{"formula": "wurtzite AlN with Y on 33.3% of the cation sites", "case": "(0001) film at -3% biaxial strain, one quasi-random Al32Y16N48 cell, uniform polarization reversal through the layered hexagonal structure", "xc": "r2SCAN", "switched charge density along c divided by two (P_s) [μC/cm2]": 122.9}